First-principles data

LiMg<sub>3</sub>Ge<sub>8</sub> (R-3m) was studied in AM05, where its formation enthalpy equals -0.1 eV atom⁻¹. Rh5PtAu2Zn4 (I4/mmm) was studied in r²SCAN, where its atomic volume equals 14 Å³/atom.